Task: estimate the BEEF-vdW result for rubidium at the strontium position (Rb_Sr) in tetragonal strontium molybdate (sublattice concentration 1/4).
Answer: net spin moment of the cell 0.999 μB and largest spin moment on one atom 0.113 μB

Task: estimate the GGA-PBEsol result for rhodium at the silicon position (Rh_Si) in orthorhombic Si₂CN₄ [Aea2] (6.25% Rh-doped).
Answer: net spin moment of the cell 1 μB and largest spin moment on one atom 0.350 μB

Q: What does HSE give for chromium at the tantalum position (Cr_Ta) in rocksalt tantalum monocarbide (sublattice concentration 1/16) (remark: doubtful)?
A: The net spin moment of the cell is 2.172 μB.

Task: estimate the DFT-LDA result for a neutral lithium interstitial (Liᵢ) in trigonal TlGeSbBr₆ [P312] (27-atom supercell) (remark: doubtful).
Answer: net spin moment of the cell 0.253 μB and largest spin moment on one atom 0.042 μB